DFT results

When interstitial O next to interstitial O in α-quartz SiO2 (space group P3221) (charge +1, spin 1/2, about C2 symmetry) is calculated with r2SCAN on HSE06 geometries, the total net spin on oxygen atoms is 0.99 electrons and the total net spin on silicon atoms is 0.01 electrons.